Computed values

crystal & system & functional & remark & result \\
\hline
F adsorbed on clean Si(100)-p(2×2) with tilted dimers, 10.2 atoms/nm² & lateral cell area of 1.18 nm² & r2SCAN+rVV10 & a rebuilt layer, which a real surface needn't reach; from a provisional projection & mean ICOHP of the intact back bonds to Si before the modification (surface Si bonded to 1 F of the added atoms) -5.59 eV; mean ICOHP of the intact back bonds to Si after the modification (surface Si bonded to 1 F of the added atoms) -5.57 eV \\
otherwise bare NiSi(010) slab (Pnma, with b the smallest lattice parameter) carrying 3.5 I adatoms per nm² & lateral cell area of 1.13 nm² & r2SCAN+rVV10 & a rebuilt layer, which a real surface needn't reach; from a provisional projection; the starting surface has a lower form & mean ICOHP of the intact back bonds to Si before the modification (surface Ni bonded to 1 I of the added atoms) -2.15 eV; mean ICOHP of the intact back bonds to Si after the modification (surface Ni bonded to 1 I of the added atoms) -2.09 eV \\